| Crystal | Symmetry | Method | Result | experimental value |
|---|---|---|---|---|
| YMg4Pt5 | P4/mmm | r2SCAN meta-GGA | unscreened plasma energy of free electrons 6.20 eV; least unscreened plasma energy over polarisations 5.64 eV; lowest plasmon 14.44 eV; plasmonic quality −ε1/ε2 at 633 nm 0.99; sunlight absorbed by an opaque piece 28 %; daylight through a 10 nm film 33 % | - |
| Sr₃SiH₂ | Cmcm, no. 63 | r²SCAN+rVV10 | electron density of states mass 0.36 m_e; effective density of conduction states at 300 K 5.5e+18 per cm³; distance to the next conduction band 0.66 eV; hole mass 1.2 m_e; hole density of states mass 1.8 m_e; effective density of valence states at 300 K 5.9e+19 per cm³ | - |
| SnSr₂S₃ | C2/c, no. 15 | r²SCAN+rVV10 | formation energy -1.79 eV per atom | - |
| Ni2In-type rubidium sulphide | P6₃/mmc, no. 194 | r²SCAN+rVV10 | bulk over shear modulus 2.18; longitudinal sound speed 3.16 km/s; transverse sound speed 1.69 km/s; mean sound speed 1.88 km/s; Debye temperature 177 K; minimum lattice thermal conductivity 0.36 W/(m K) | - |
| C20H30Se | C2 | r²SCAN+rVV10 | mean Bader charge (C) -0.03 e; mean Bader charge (H) 0.01 e; mean Bader charge (Se) 0.10 e | - |
| Al₄NiLa₃ | Pmmn, no. 59 | r2SCAN meta-GGA | volume 24.4 Å³ per atom | - |
| SnBa₂Ge | Amm2, no. 38 | r2SCAN meta-GGA | interband ε2 (3 eV) 14; interband ε2 (5 eV) 5.4 | - |
| Lu₃PSe₂ | P3̄m1, no. 164 | r2SCAN meta-GGA | volume 21.8 Å³ per atom | - |
| SrYAgTe2Se | Cmcm | r²SCAN+rVV10 | bulk modulus 47 GPa | - |
| AlIr₄La₂Si₃ | P4̄m2, no. 115 | r2SCAN meta-GGA | shear modulus 59.1 GPa; Young's modulus 159 GPa; Poisson ratio 0.34; density 10.8 g/cm³; hydrostatic bulk modulus 169 GPa; universal anisotropy index 0.35 | - |
| BiMnO₅As | P1̄, no. 2 | HSE06 hybrid DFT | calculated least direct gap 3.62 eV; calculated band gap with spin-orbit coupling 3.39 eV | - |
| MgRbAsI₆ | P312, no. 149 | r²SCAN+rVV10 | hole mass (in the ab plane) 6.6 m_e; hole mass (along c) 27 m_e | - |
| BiTl₃I₄Br₂ | C2, no. 5 | r²SCAN+rVV10 | distance to the next valence band 0.48 eV | - |
| Pt₂CaBa₃ | C2/m, no. 12 | r²SCAN+rVV10 | states at the Fermi level per eV per atom of its element (Ba 5d) 0.45; states at the Fermi level per eV per atom of its element (Ca 3d) 0.18; states at the Fermi level per eV per atom of its element (Pt 5d) 0.040 | - |
| gadolinium(III) iodide | R3̄, no. 148 | r²SCAN+rVV10 | formation energy -1.59 eV per atom | formation enthalpy = -147.6 kcal/mol, or -1.6 eV/atom (298 K) |
| Ru₂TaCa | P4/mmm, no. 123 | r2SCAN meta-GGA | mean interband ε2 from 800 to 2500 nm 23 | - |
| Rb3Pm3ZrS8 | R-3m | r²SCAN+rVV10 | volume 29.3 Å³ per atom | - |
| InPt₂Y | P6₃/mmc, no. 194 | r2SCAN meta-GGA | interband ε2 (3 eV) 10; interband ε2 (5 eV) 9.1 | - |
| TaLi₄O₅ | I4/m, no. 87 | r2SCAN meta-GGA | states at the Fermi level per eV per atom of its element (Ta 5d) 0.007; states at the Fermi level per eV per atom of its element (O 2p) 0.41 | - |
| WHfB₂ | Amm2, no. 38 | r2SCAN meta-GGA | interband ε2 (3 eV) 13; interband ε2 (5 eV) 14 | - |
| Sn₃Y₈Te₄Se | R3̄m, no. 166 | r²SCAN+rVV10 | electrons per atom (filled shells, Y 4d) 2.0; band centre from the Fermi level (filled shells, Y 4d) -2.97 eV; electrons per atom (filled shells, Sn 5s) 1.3; band centre from the Fermi level (filled shells, Sn 5s) -7.56 eV; electrons per atom (filled shells, Sn 5p) 3.3; band centre from the Fermi level (filled shells, Sn 5p) -1.89 eV | - |
| KNiGa₂(PO₄)₃·2H₂O | C2/c, no. 15 | r²SCAN+U | elastic constant (C46) 2.4 GPa | - |
| NaTlMnBr4 | P21/m | r²SCAN+U+rVV10 | energy above hull 74 meV/atom; density 4.62 g/cm³; formation energy with spin-orbit coupling -1.240 eV/atom | - |
| Eu2O2(CN2) | P-3m1 | r2SCAN meta-GGA | absorption of a small sphere in water (400 to 700 nm) 2.6 μm²/μm³; absorption of a small sphere in water (700 to 1350 nm) 3.1 μm²/μm³ | - |